Computed values

| Crystal | Symmetry | Case | Functional | Remark | Isotropic ²⁷Al hyperfine coupling a [MHz] | Axial ²⁷Al hyperfine coupling b (A∥ = a + 2b) [MHz] |
|---|---|---|---|---|---|---|
| θ-Al2O3 | C2/m | N on O's site, charge 0, spin 1/2, on the O site with 3 Al at a mean 1.79 Å, about Cs symmetry, nucleus: Al with 5 O at 1.88 to 2.02 Å and 1 N at 1.91 Å, 1.91 Å from the atom with the most spin | DD-PBE0 on HSE06 geometries | the isotropic part lacks core polarization | -30.3 | 0.76 |